DFT results

crystal, symmetry, system, theory, calculated widest gap near the Fermi level [eV], calculated gap between filled and empty levels [eV], net spin moment of the cell [μB], largest spin moment on one atom [μB], experimental value
rutile SnO2, P42/mnm, "Zn substituting for Sn, 1 in 8", DD-r²SCANH, 2.444, 0.761, 2, 0.309, SnO2 (P42/mnm): band gap 3.6 eV (n-type)